| Compound | Space group | Case | Method | Remark | Vibrational energy ħω of O in the fixed host (lowest of three modes) [meV] | Vibrational energy ħω of O in the fixed host (middle of three modes) [meV] | Vibrational energy ħω of O in the fixed host (highest of three modes) [meV] |
|---|---|---|---|---|---|---|---|
| TiTaN2 | I41/amd | O trapped at a vacancy of Ta, O next to 1 Ti and 2 Ta and 3 N, one Ti atom moved from its own site to a site of Ta | r²SCAN | the real crystal is probably full of vacancies, unlike this ideal one | 65 | 83 | 85 |